Calculated properties

compound & symmetry & method & result \\
\hline
hexagonal Ti2TaB6 & P6/mmm & r²SCAN & interband ε_2 at 0.5 eV 13; interband ε_2 at 0.75 eV 20; interband ε_2 at 1 eV 22; interband ε_2 at 1.25 eV 20; interband ε_2 at 1.5 eV 19; interband ε_2 at 2 eV 18 \\
tetragonal Sc5Cu4Ag & P4/mmm & r²SCAN & interband ε_2 at 0.5 eV 85; interband ε_2 at 0.75 eV 29; interband ε_2 at 1 eV 11; interband ε_2 at 1.25 eV 7.4; interband ε_2 at 1.5 eV 6.9; interband ε_2 at 2 eV 6.5 \\
TiPd4Au4 & I4/mmm & r²SCAN & interband ε_2 at 3 eV 12; interband ε_2 at 5 eV 5.7 \\
NbSb2 & I4/mcm & r²SCAN & interband ε_2 at 3 eV 21; interband ε_2 at 5 eV 15 \\
orthorhombic TiPd5 & Cmmm & r²SCAN & interband ε_2 at 0.5 eV 44; interband ε_2 at 0.75 eV 45; interband ε_2 at 1 eV 49; interband ε_2 at 1.25 eV 39; interband ε_2 at 1.5 eV 40; interband ε_2 at 2 eV 42 \\
Ta2V3Rh & P63/mmc & r²SCAN & interband ε_2 at 3 eV 17; interband ε_2 at 5 eV 15 \\
orthorhombic Y3Sc4Ir4 & Immm & r²SCAN & interband ε_2 at 3 eV 14; interband ε_2 at 5 eV 7.9 \\
rhombohedral Sc4HfZr3N8 & R-3m & r²SCAN & interband ε_2 at 0.5 eV 1.1; interband ε_2 at 0.75 eV 1.7; interband ε_2 at 1 eV 2.1; interband ε_2 at 1.25 eV 1.5; interband ε_2 at 1.5 eV 0.95; interband ε_2 at 2 eV 0.43 \\
Y2Ni2Zn3 & C2/m & r²SCAN & interband ε_2 at 0.5 eV 70; interband ε_2 at 0.75 eV 53; interband ε_2 at 1 eV 40; interband ε_2 at 1.25 eV 29; interband ε_2 at 1.5 eV 22; interband ε_2 at 2 eV 17 \\
tetragonal TaVFe2 & P4/mmm & r²SCAN & interband ε_2 at 3 eV 20; interband ε_2 at 5 eV 11 \\
PrPt3B & P4mm & r²SCAN & interband ε_2 at 3 eV 18; interband ε_2 at 5 eV 6.8 \\
Ca2Ir4Ga3Al & P-4m2 & r²SCAN & interband ε_2 at 3 eV 11; interband ε_2 at 5 eV 5.0 \\
orthorhombic Hf3Cu4Ga4 & Immm & r²SCAN & interband ε_2 at 3 eV 12; interband ε_2 at 5 eV 12 \\
tetragonal CaCoNiB2 & I-4m2 & r²SCAN & interband ε_2 at 3 eV 8.5; interband ε_2 at 5 eV 5.6 \\
tetragonal TaGe2 & P4/nmm & r²SCAN & interband ε_2 at 3 eV 17; interband ε_2 at 5 eV 23 \\
tetragonal Li4Mg2HgTl & P-4m2 & r²SCAN & interband ε_2 at 3 eV 12; interband ε_2 at 5 eV 2.7 \\